DFT results

clean ZrN(100) surface after uptake of 14.3 S atoms/nm², simulation cell with a 0.84 nm² cross-section parallel to the surface; r²SCAN+rVV10 (remark: a rebuilt layer, which a real surface needn't reach; from a provisional projection; its electronic state is in doubt; the slab may be too thin); ⟨ICOHP⟩ of intact Zr–N back bonds, before modification, surface Zr sites taking up 1 added S -3.18 eV; avg. ICOHP (Zr–N back bonds, intact), after modification, surface Zr bound to 1 added S -3.98 eV